formula & space group & functional & result \\
\hline
AgCuSc$_{4}$ & F$\bar{4}$3m, cubic & r2SCAN meta-GGA & E$_{f}$ -0.20 eV per atom \\
Y8PtP3Se4 & R-3m & r2SCAN meta-GGA & ρλ figure of merit along the worst transport axis 36.1 ×10⁻¹⁶ Ω m² \\
Ga$_{3}$RhSr & P6$_{3}$/mmc, hexagonal & r2SCAN meta-GGA & rigidity modulus 35.3 GPa; Young's modulus 91.6 GPa; Poisson's coefficient ν 0.30; D$_{calc}$ 6.65 g/cc; inverse volume compressibility 74.8 GPa; A$_{U}$ 0.37 \\
Nb$_{4}$Pt$_{3}$Ru & Pmmm, orthorhombic & r2SCAN meta-GGA & Nb 4d PDOS at E$_{F}$ (states/eV/Nb atom) 0.94; Ru 4d PDOS at E$_{F}$ (states/eV/Ru atom) 0.59; Pt 5d PDOS at E$_{F}$ (states/eV/Pt atom) 0.23 \\
CaHfNi$_{4}$Si$_{4}$ & P4/mmm, tetragonal & r2SCAN meta-GGA & nearest-neighbour Ni–Si distance 2.25 Å; nearest-neighbour Hf–Si distance 2.96 Å; nearest-neighbour Ca–Si distance 3.00 Å \\
Ag3Zn2 & Fdd2 & r2SCAN meta-GGA & 450 nm reflectance 72 %; 550 nm reflectance 75 %; 633 nm reflectance 72 %; 650 nm reflectance 72 % \\
Au2InAl & R-3m & r2SCAN meta-GGA & average volume per atom 19.3 A^3/atom \\
FrYS2 & P63/mmc & r2SCAN+rVV10 shifted to the HSE06 gap & n$_{o}$(589 nm) 2.33; refractive index for 589 nm light polarised parallel to the c-axis 2.29 \\